Simulation summary

Task: estimate the GGA-PBEsol result for Al3BiTe2 (space group I4/mmm).
Answer: density of electronic states g(E) within roughly 0.2 eV on either side of the Fermi level 0.320 states/eV per atom